Calculated properties

compound	space group	theory	formation enthalpy [eV per atom]
SrScO4B	#62	r2SCAN	-3.31
C2H	R-3m	HSE06+D3	-0.08
Zn3Li3Si	#164	r2SCAN+rVV10	-0.20
Ti2ScS4Cl3	#147	r2SCAN+D4	-1.88
rhombohedral lead zirconate	#161	r2SCAN+rVV10	-2.76
Hg2Ag3Y3	#189	LDA	-0.40
AlTi2O	#166	r2SCAN	-1.50
Zn2AuK	#166	LDA	-0.19